{"compound": "Ga4BiSb3", "space_group": "I-42m", "method": "DFT (PBE)", "volumetric mass density [g/cm³]": 5.74, "energy above the convex hull of competing phases [meV/atom]": 6, "cohesive energy (E_coh) [eV per atom]": 2.76, "electronic DOS g(E_F) [per eV per atom]": 0.014}
{"compound": "cubic Rb2KGaF6", "method": "DFT (r2SCAN)", "volumetric mass density [g/cm³]": 3.84, "energy above the convex hull of competing phases [meV/atom]": -17, "cohesive energy (E_coh) [eV per atom]": 4.09}